Calculated properties

SnTiSe4 (C2/m), 2D form, 1 layer | vdW-DF-C09 (remark: doubtful: it includes the strain energy of another functional's geometry) | enthalpy of formation -0.64 eV atom⁻¹
ordered Sr2Si0.5Ge0.5O4 (Cmmm) | MACE-MPA-0 (machine-learned potential) | enthalpy of formation -2.76 eV atom⁻¹